Computed values

Q: What does DFT-r2SCAN give for the (10-15)[1-210] symmetric tilt grain boundary in hcp Ti (remark: not checked against measurements; r2SCAN puts another bulk phase lower; the work of separation may be too high; may not be converged)?
A: The work of separation is 3.39 J/m².